A Mn atom occupying a Co lattice site in CoPdP (cobalt palladium phosphide) (P4/nmm) (site fraction 1/8) was studied in r²SCAN, where its DOS near EF (about ±0.4 eV) equals 0.369 states/eV per atom.
intermetallic Cu₇Al (Fm3̄m) was studied in MS-PBEl, where its DOS near EF (about ±0.4 eV) equals 0.293 states/eV per atom.
Nb₂MoWSe₈ (niobium molybdenum tungsten selenide) (Pmm2) was studied in LDA, where its DOS near EF (about ±0.4 eV) equals 0.542 states/eV per atom.
Ge substituting for Al (site 2 of 3) in SrGa2Al6 (P4/mmm) (1 in 24) was studied in GGA-PBEsol, where its DOS near EF (about ±0.4 eV) equals 0.432 states/eV per atom.